AgWO3 (space group Pm-3m) by r2SCANh -> computed band gap 0.0 eV
CaMgHf2O6 (space group R-3) by r2SCAN meta-GGA -> density ρ 6.88 g/cm^3, energy relative to competing phases 57 meV/atom, cohesive energy 6.86 eV/atom
Ti2TaO2N (space group P3121) by r2SCAN meta-GGA -> total magnetic moment per atom 0.0 Bohr magnetons per atom
RhTl (space group P6/mmm) by r2SCAN+rVV10 -> density ρ 12.49 g/cm^3, energy relative to competing phases 20 meV/atom, cohesive energy 4.06 eV/atom, Fermi-level density of states 0.47 per eV per atom
rutile (TiO2), neutral O monovacancy (VO) by r2SCAN meta-GGA -> net moment change per monovacancy (ΔM_vac) 1.28 Bohr magnetons
Ca8Ga12O25(O2) (space group Amm2), (1 2 0) surface plane by r2SCAN meta-GGA -> E_surf 1.4 J/m2
ScZr3N4 (space group Pm-3m) by r2SCAN, with faces that a learned potential relaxed and DFT didn't -> formation energy of a 5 nm nanoparticle from MLIP-relaxed slabs (no DFT relaxation) -1.817 eV/atom
CaLa2Cu2Zn4 (space group Cmmm) by DFT (PBEsol) -> bulk modulus B0 59 GPa
Zr8C2N (space group C2/m), (100) surface by r2SCAN+rVV10 -> E_surf 2.0 J/m2
CuMo2O6 (space group P-1), element: Cu, temperature: 600, vacancies: 0 by PET-MAD corrected by r2SCAN, by classical dynamics -> log10 tracer self-diffusion coefficient of copper at 600 K with no defects introduced (DFT-corrected force-field MD, value or upper bound) -5.16 cm²/s, Cu diffusion activation energy Ea (pristine crystal, MD with a DFT-corrected MLIP) 0.28 eV
CsLiHfSe3 (space group Cmcm) by r2SCAN+rVV10 -> V/N 27 A^3/atom
Ca2ScAlO5 (space group Ima2) by r2SCAN meta-GGA -> V/N 13 A^3/atom
(H3O)Cd(HCl)I2Cl (space group C2/m), (0 0 1) surface plane by HSE06, as a correction to r2SCAN+rVV10 -> ionization energy (HSE06) 9.26 eV, E_vac − E_CBM (HSE06, most stable face) 5.84 eV
Ti2Ir2SnTe (space group I-42d), (1 1 1) surface plane by r2SCAN meta-GGA (remark: may be polar) -> E_surf 1.8 J/m2
Mg20Sb13 (space group R-3m), element: Sb by r2SCAN+rVV10 -> range of ¹²¹Sb isomer shifts across sites 0.59 mm/s, quadrupole coupling eQV_zz of ¹²¹Sb 13.54 mm/s
HfNi3 (space group I4/mmm), (001) surface, no spin by r2SCAN meta-GGA -> E_surf 2.4 J/m2